With DFT (LDA), we obtain for a sheet of hexagonal tungsten disulfide [P6_3/mmc] (1 layer) (remark: doubtful: it includes the strain energy of another functional's geometry) an enthalpy of formation of -1.00 eV per atom. With SevenNet-0 (machine-learned potential), we obtain for MnFe6 [C2/m] a lowest optical-branch frequency at the BZ center (negative for an imaginary mode) of 88.52 1/cm.